Calculated properties

1. CoTi$_3$ in Immm, No. 71, [100]–[001] shear strain: +4.5%: WC density of states within about 0.2 eV of the Fermi level 1.202 states/eV per atom, mean Fermi velocity 2.397 10⁵ m/s, energy relative to the unstrained cell 6.192 meV/atom, shear stress 2.992 GPa